DFT results

When PbSi3CGe3 [Pmm2] (+3.6% biaxial strain in the (100) plane) is calculated with PET-MAD-S 1.6 (machine-learned potential) (remark: without LO-TO splitting), the maximum zone-center phonon frequency (no LO-TO splitting) is 687 cm⁻¹.
We ran HSE06 on PdTeSe [Pmn21] (remark: doubtful: it includes the strain energy of another functional's geometry) and found that its ΔE relative to P3m1 is 40.73 meV per atom.